a-InGaZnO4 obtained at a quenching rate of 270 K ps⁻¹, Ga atom (bonded to 4 O at 1.82 to 1.90 Å) (the lower in coupling of 2 such), defect-free quenched configuration #6
functional: LAK on r2SCAN geometries
remark: such values missed their lab check; a learned potential made the glass
⁷¹Ga C_Q: -19.2 MHz